First-principles data

MoS2 (space group Pa-3), at 2 GPa / WC (remark: doubtful: it includes the strain energy of another functional's geometry) / ΔH relative to the 1T polytype: 315.9 meV atom⁻¹